Ni9Sn (P-3m1) was studied in r2SCAN meta-GGA, where its cell volume per atom equals 11.4 Å3/atom.